the Ru(0001)–B-terminated ReB2(0001) (rhenium diboride type) interface was studied in r²SCAN+rVV10, where its work of separation W_sep equals 4.15 J/m2, its work of adhesion (capped at twice the metal surface energy) equals 4.15 J/m2, its contact angle θ equals 74 deg and its interface spacing equals 1.81 Å. Within r²SCAN+rVV10, a MgF2(101) (P42/mnm)/Pd(111) (Fm-3m) junction (remark: this method missed its lab check) is found to have a total (electronic + ionic) dielectric constant of the film's bulk phase along the interface normal of 4.72 and an optical permittivity ε_opt of the film material (bulk crystal, along the film normal) of 1.98.